{"formula": "ordered Sb2Se0.75Te0.25", "sg": "P3m1", "case": "-3.6% (0001) biaxial strain, out-of-plane dimension fixed", "xc": "r2SCAN", "remark": "doubtful", "mean density of states in a window of roughly ±0.4 eV centred on EF [states/eV per atom]": 0.371}
{"formula": "CuGaO2", "sg": "P3m1", "case": "+1% biaxial strain in the (0001) plane", "xc": "LDA+U", "mean density of states in a window of roughly ±0.4 eV centred on EF [states/eV per atom]": 0.286, "degree of spin polarisation around EF [%]": -30.44, "highest spin moment of any atom [μB]": 0.303}
{"formula": "FeMo", "sg": "Cmmm", "xc": "PBE", "mean density of states in a window of roughly ±0.4 eV centred on EF [states/eV per atom]": 0.833, "highest spin moment of any atom [μB]": 2.096}
{"formula": "Ni4FeYC8", "sg": "F-43m", "xc": "PBE+rVV10L", "mean density of states in a window of roughly ±0.4 eV centred on EF [states/eV per atom]": 0.442}